Simulation summary

crystal, symmetry, system, functional, result, observed
calciborite (CaB2O4), Pccn, (010) surface, DFT-r2SCAN, IP 6.66 eV, -
CoRhZrTe6, Pm, -, r2SCAN+rVV10, ΔH_f -0.55 eV per atom, -
CdZnTe2, P-4m2, -, r2SCAN+rVV10, K_0 47 GPa, -
Ti8C, Fm-3m, (111) surface, DFT-r2SCAN, work function Φ 4.04 eV, -
Cu2GeO4, I41/a, transition: Néel, HSE06 fit to orders, Curie-Weiss temperature from HSE06 energy mapping -104 K, "Cu2GeO4 (spinel, I41/amd): Curie-Weiss temperature -89 K"
ScHfPt6, R-3m, -, DFT-r2SCAN, ΔH_f -1.12 eV per atom, -
Ba2Mn2Fe7GaO16, "Pc, no. 7", -, r2SCAN+U, ΔH_f -1.99 eV per atom, -
Bi2Ru2O7 pyrochlore, -, -, DFT-r2SCAN, average volume per atom 12.5 Å3/atom, -
Cu3SnS8, "R-3, no. 148", -, r2SCAN+rVV10, net magnetization 0.00 Bohr magnetons per atom, -
Ta5CN4, "P-6m2, no. 187", -, DFT-r2SCAN, ρ_calc 14.82 g/cm^3; energy above the convex hull of competing phases 88 meV per atom; cohesive energy of the solid 7.79 eV per atom; Fermi-level density of states 0.23 per eV per atom, -
SrSb2, P21/m, -, r2SCAN+rVV10, average volume per atom 31.9 Å3/atom, -
ScWRu2, "Fm-3m, no. 225", -, DFT-PBEsol, K_0 242 GPa, -
ZrTiVO6, Ama2, -, r2SCAN+U, net magnetization 0.00 Bohr magnetons per atom, -
Ba2OsC2, "P-3m1, no. 164", -, DFT-r2SCAN, average volume per atom 23.8 Å3/atom, -
Fe4CoPd3, Im-3m, -, DFT-r2SCAN, ρ_calc 9.28 g/cm^3; energy above the convex hull of competing phases 158 meV per atom; cohesive energy of the solid 4.46 eV per atom; Fermi-level density of states 0.96 per eV per atom, -
Hf2MnCo, Fm-3m, -, DFT-r2SCAN, average volume per atom 15.5 Å3/atom, -